| Crystal | Space group | Case | Theory | Chemical isomer shift of Ir relative to iridium metal [mm/s] |
|---|---|---|---|---|
| NiIr4ZnGa2 | P4/mmm | 193Ir Mössbauer spectrum | r2SCAN meta-GGA | -1.03 |
| La₃Ir₂Sn₇ | #65 | 193Ir Mössbauer spectrum | r2SCAN meta-GGA | -0.50 |
| Hf₃IrC | #63 | 193Ir Mössbauer spectrum | r2SCAN meta-GGA | 2.03 |
| Zr4Ir2N | Fd-3m | 193Ir Mössbauer spectrum | r2SCAN meta-GGA | 1.76 |
| Cu₅IrCl₁₂ | #12 | 193Ir Mössbauer spectrum | r²SCAN+rVV10 | -1.79 |
| Ir₂AgB₂ | #139 | 193Ir Mössbauer spectrum | r2SCAN meta-GGA | 0.13 |
| Sc₈RuIr₂ | #12 | 193Ir Mössbauer spectrum | r2SCAN meta-GGA | 2.12 |
| PtIrS₄ | #12 | 193Ir Mössbauer spectrum | r²SCAN+rVV10 | -0.23 |
| SrFeIrAs₂ | #119 | 193Ir Mössbauer spectrum | r2SCAN meta-GGA | -0.55 |
| CoRh2Ir2 | Immm | 193Ir Mössbauer spectrum | r2SCAN meta-GGA | 0.69 |
| IrAsS | Pmn21 | 193Ir Mössbauer spectrum | r2SCAN meta-GGA | -0.28 |
| Zr2IrZn16 | R3m | 193Ir Mössbauer spectrum | r2SCAN meta-GGA | -0.65 |